Bi on a Cd2SeTe(110) substrate; r2SCAN; interfacial energy: 0.43 J m⁻²
Y3Ge5 on a H-terminated diamond(111) substrate; r2SCAN; interfacial energy: 0.53 J m⁻²
HfGe2 on an AlGaN2(0001) substrate; r2SCAN; interfacial energy: 1.34 J m⁻²
HfN on a 6H-SiC(0001) substrate; r2SCAN; interfacial energy: 0.72 J m⁻²
K on 4H-SiC(000-1); r2SCAN; interfacial energy: 2.16 J m⁻²
YCu2 on a 6H-SiC(000-1) substrate; r2SCAN; interfacial energy: 1.20 J m⁻²
Mg on a Ge(110) substrate; r2SCAN; interfacial energy: 0.20 J m⁻²
CoAl on a c-BN(001) substrate; r2SCAN; interfacial energy: 3.84 J m⁻²
Ir2Si on a Si(001) substrate, with Pt segregation; r2SCAN; interfacial energy: -0.15 J m⁻²
Rh2P on a c-BN(001) substrate; r2SCAN; interfacial energy: 4.78 J m⁻²
NiSi on a BeTe(001) substrate; r2SCAN; interfacial energy: 1.63 J m⁻²
CuAl on a ZnS(001) substrate; r2SCAN; interfacial energy: 0.72 J m⁻²
NiB on InP(001); r2SCAN; interfacial energy: 0.77 J m⁻²
PtCoO2 on an InGaAs2(001) substrate; r2SCAN; interfacial energy: -1.68 J m⁻²
Pd3P on a 6H-SiC(0001) substrate; r2SCAN; interfacial energy: 1.09 J m⁻²
Ir on a Ge(111) substrate; r2SCAN; interfacial energy: 0.65 J m⁻²
ScSi on a ZnTe(001) substrate; r2SCAN; interfacial energy: -0.42 J m⁻²
ScZn12 on a Si(110) substrate; r2SCAN; interfacial energy: 0.78 J m⁻²
AuAl2 on a c-BN(001) substrate; r2SCAN; interfacial energy: 2.89 J m⁻²
ErSb on SiGe(110); r2SCAN; interfacial energy: 0.96 J m⁻²
ZrMo2 on an O-terminated diamond(110) substrate; r2SCAN; interfacial energy: -2.44 J m⁻²
HfIr3 on an InAs(001) substrate; r2SCAN; interfacial energy: 0.90 J m⁻²
ScRh3 on SiGe(001); r2SCAN; interfacial energy: -1.50 J m⁻²
InP3 on a c-BN(001) substrate; r2SCAN; interfacial energy: 4.30 J m⁻²